orthorhombic BeAg2Cl6 (C222) by r2SCAN+rVV10, for the best-conducting or the mean polarisation → photon energy at which the interband ε_2 reaches 1 for the best-conducting or the mean polarization 0.31 eV, lowest plasmon resonance energy (max-conductivity or avg. polarization) 3.00 eV
orthorhombic CaSiH (Cmcm) by r2SCAN+rVV10, for the best-conducting or the mean polarisation → photon energy at which the interband ε_2 reaches 1 for the best-conducting or the mean polarization 0.51 eV, lowest plasmon resonance energy (max-conductivity or avg. polarization) 1.85 eV
KCuI4 (Cm) by r2SCAN+rVV10, for the best-conducting or the mean polarisation → photon energy at which the interband ε_2 reaches 1 for the best-conducting or the mean polarization 0.82 eV, lowest plasmon resonance energy (max-conductivity or avg. polarization) 3.94 eV
trigonal Zn2PbS2 (P3m1), wavelength: 555, thickness: 200 by PBEsol, for the best-conducting or the mean polarisation → photon energy at which the interband ε_2 reaches 1 for the best-conducting or the mean polarization 0.31 eV
cubic Bi2BaKO6 (Fm-3m) by r2SCAN, for the best-conducting or the mean polarisation → photon energy at which the interband ε_2 reaches 1 for the best-conducting or the mean polarization 2.05 eV, lowest plasmon resonance energy (max-conductivity or avg. polarization) 1.68 eV
trigonal Lu2SbCl2 (P-3m1) by r2SCAN+rVV10, for the best-conducting or the mean polarisation → photon energy at which the interband ε_2 reaches 1 for the best-conducting or the mean polarization 1.17 eV, lowest plasmon resonance energy (max-conductivity or avg. polarization) 13.90 eV
BaHg3Te (P4/nmm) by r2SCAN, for the best-conducting or the mean polarisation → photon energy at which the interband ε_2 reaches 1 for the best-conducting or the mean polarization 0.94 eV
orthorhombic Th2CsTe6 (Amm2) by r2SCAN+rVV10, for the best-conducting or the mean polarisation → photon energy at which the interband ε_2 reaches 1 for the best-conducting or the mean polarization 1.24 eV
Hg3TaOF5 (Cm) by r2SCAN, for the best-conducting or the mean polarisation → photon energy at which the interband ε_2 reaches 1 for the best-conducting or the mean polarization 0.96 eV, lowest plasmon resonance energy (max-conductivity or avg. polarization) 0.95 eV
hexagonal GaCaSi (P-6m2) by r2SCAN, for the best-conducting or the mean polarisation → photon energy at which the interband ε_2 reaches 1 for the best-conducting or the mean polarization 0.83 eV, lowest plasmon resonance energy (max-conductivity or avg. polarization) 13.70 eV
trigonal Na3O (P-3m1) by r2SCAN+rVV10, for the best-conducting or the mean polarisation → photon energy at which the interband ε_2 reaches 1 for the best-conducting or the mean polarization 1.42 eV, lowest plasmon resonance energy (max-conductivity or avg. polarization) 1.48 eV
tetragonal PtSrN (P4/mmm) by r2SCAN, for the best-conducting or the mean polarisation → photon energy at which the interband ε_2 reaches 1 for the best-conducting or the mean polarization 0.77 eV, lowest plasmon resonance energy (max-conductivity or avg. polarization) 3.97 eV
orthorhombic stannous telluride (SnTe) (Pnma) by r2SCAN, for the best-conducting or the mean polarisation → photon energy at which the interband ε_2 reaches 1 for the best-conducting or the mean polarization 0.76 eV
CaNiAs (P-6m2) by r2SCAN, for the best-conducting or the mean polarisation → photon energy at which the interband ε_2 reaches 1 for the best-conducting or the mean polarization 0.51 eV, lowest plasmon resonance energy (max-conductivity or avg. polarization) 3.08 eV
Na5SbF4 (P-3m1) by r2SCAN+rVV10, for the best-conducting or the mean polarisation → photon energy at which the interband ε_2 reaches 1 for the best-conducting or the mean polarization 1.88 eV, lowest plasmon resonance energy (max-conductivity or avg. polarization) 1.86 eV
trigonal Cd3Hg5Se4 (P3m1) by r2SCAN+rVV10, for the best-conducting or the mean polarisation → photon energy at which the interband ε_2 reaches 1 for the best-conducting or the mean polarization 0.52 eV, lowest plasmon resonance energy (max-conductivity or avg. polarization) 11.22 eV
CaAs (P-62m), wavelength: 633, thickness: 10 by PBEsol, for the best-conducting or the mean polarisation → photon energy at which the interband ε_2 reaches 1 for the best-conducting or the mean polarization 1.35 eV
trigonal Be2NaAs2 (P-3m1) by r2SCAN+rVV10, for the best-conducting or the mean polarisation → photon energy at which the interband ε_2 reaches 1 for the best-conducting or the mean polarization 0.56 eV, lowest plasmon resonance energy (max-conductivity or avg. polarization) 2.70 eV
In3Te4 (R-3m) by r2SCAN+rVV10, for the best-conducting or the mean polarisation → photon energy at which the interband ε_2 reaches 1 for the best-conducting or the mean polarization 0.68 eV, lowest plasmon resonance energy (max-conductivity or avg. polarization) 14.61 eV
hexagonal AuScSi (P-6m2) by r2SCAN+rVV10, for the best-conducting or the mean polarisation → photon energy at which the interband ε_2 reaches 1 for the best-conducting or the mean polarization 0.53 eV, lowest plasmon resonance energy (max-conductivity or avg. polarization) 14.55 eV
trigonal Ca2C6P (P-3m1) by r2SCAN+rVV10, for the best-conducting or the mean polarisation → photon energy at which the interband ε_2 reaches 1 for the best-conducting or the mean polarization 1.40 eV, lowest plasmon resonance energy (max-conductivity or avg. polarization) 8.25 eV